clean m-HfO2(-111), S atom (bonded to H and C, and to Hf of the surface; donating an H bond to O) of intact adsorbed BuSH, coverage = 0.76/nm2; r2SCAN ΔSCF on r2SCAN+rVV10 geometries (remark: its lab check passed, but had no case like this); S 2p3/2 binding energy (referenced to the vacuum level of the adsorbate-free surface, calibrated to one measured line): 168.41 eV
Ru(0001) with one fcc-bound H atom per top-layer Ru atom, S atom (in a molecule with no bond to the surface; bonded to H and C) of intact adsorbed PhSH, coverage = 0.99/nm2; PBEsol ΔSCF on r2SCAN+rVV10 geometries (remark: its lab check passed, but had no case like this; a charge-transfer final state, so the main line may lie higher); BE(S 2p3/2) relative to the Fermi edge with single-line experimental calibration: 163.31 eV
clean bixbyite In2O3(111) surface, S atom (in SH; bonded to H, and to 2 In of the surface) of reacted H2S (split into SH (on In) and H (on O)), coverage = 0.56/nm2; r2SCAN ΔSCF on r2SCAN+rVV10 geometries (remark: its lab check passed, but had no case like this; other products may be lower); S 2p3/2 binding energy (referenced to the vacuum level of the adsorbate-free surface, calibrated to one measured line): 167.36 eV
OH/H-terminated Si(100)-(2×1) (one of each per dimer, all OH on the same side of the dimer row), S atom (in a molecule with no bond to the surface; bonded to H and C; accepting an H bond from O, donating an H bond to O) of intact adsorbed HexSH, coverage = 0.85/nm2; r2SCAN ΔSCF on r2SCAN+rVV10 geometries (remark: its lab check passed, but had no case like this; the surface is metastable, as it has a lower form); S 2p3/2 binding energy (referenced to the vacuum level of the adsorbate-free surface, calibrated to one measured line): 167.90 eV
SH/H-terminated Ge(100)-(2×1) (one of each per dimer, all SH on the same side of the dimer row), surface S atom (bonded to Ge, and to Ti of the adsorbate; 0.2 Å below the adsorbate-free surface's top heavy atom) beside the adsorbed product of the step S-H* + TiCl4 → S-TiCl3* + HCl, coverage = 0.78/nm2; PBEsol ΔSCF on r2SCAN+rVV10 geometries (remark: its lab check passed, but had no case like this; the product may have lower forms); S 2p3/2 binding energy (referenced to the vacuum level of the adsorbate-free surface, calibrated to one measured line): 166.79 eV
bare TiN(100), S atom (bonded to 2 O, and to Ti of the surface) of intact adsorbed SO2, coverage 0.86 per nm²; RPBE ΔSCF on r2SCAN+rVV10 geometries (remark: its lab check passed, but had no case like this); BE(S 2p3/2) relative to the Fermi edge with single-line experimental calibration: 164.47 eV
bare hexagonal La2O3(0001), S atom (bonded to H and C, and to La of the surface) of intact adsorbed EtSH, coverage 0.83 per nm²; r2SCAN ΔSCF on r2SCAN+rVV10 geometries (remark: its lab check passed, but had no case like this; at best metastable, as a reacted form is lower; a little less sure, as it converged slowly); S 2p3/2 binding energy (referenced to the vacuum level of the adsorbate-free surface, calibrated to one measured line): 168.52 eV
clean m-ZrO2(001), S atom (in C2H5S; bonded to C, and to 2 Zr of the surface) of reacted EtSH (split into C2H5S (on Zr) and H (on O)), coverage = 0.93/nm2; HSE06 ΔSCF on r2SCAN+rVV10 geometries (remark: its lab check passed, but had no case like this; the surface is metastable, as it has a lower form; other products may be lower); S 2p3/2 binding energy (referenced to the vacuum level of the adsorbate-free surface, calibrated to one measured line): 167.16 eV